Simulation summary

| compound | symmetry | theory | volume [Å³/atom] |
|---|---|---|---|
| Nb2Ni | Fmmm | DFT-PBEsol | 15.1 |